Simulation summary

At the transition-state theory on optB88-vdW//r2SCAN+rVV10 level, the reaction O-H* + HfCl4 → O-HfCl3* + HCl at a full inhibitor layer of trimethoxy(propyl)silane (bound by Si(nPr)(OMe)3 + H* → SiC5H13O2* + CH4O; 2.5 per nm²), less one molecule per cell, on a-HfO$_{2}$ slab with 6.7 surface OH per nm² (supercell area 1.19 nm², p$_{gas}$ = 10 Pa) (remark: not checked against measurements; one patch of a glass that a learned potential made; with estimated vibrations) shows an Arrhenius activation energy for reaction from the adsorbed state (250 °C) of 0.77 eV, a log10 of the rate constant from the adsorbed state in s⁻¹ at 250 °C of 5.7, a log10 of the rate constant of the reverse reaction in s⁻¹ at 250 °C of 7.0, an Arrhenius activation energy for desorption of the gaseous product at 250 °C of 0.38 eV, a log10(k$_{des}$/s⁻¹) of the gaseous product at 250 °C of 10.5 and a log10 of the reactive sticking probability at 250 °C of 0.0.
At the B2GP-PLYP-D3(BJ)//ωB97X-D3(BJ) level, the gas-phase dissociative electron attachment e⁻ + SiF(NH2)3 → SiF(NH2)2 + NH2⁻ (remark: not checked against measurements) shows a thermodynamic threshold energy at 0 K of 4.19 eV.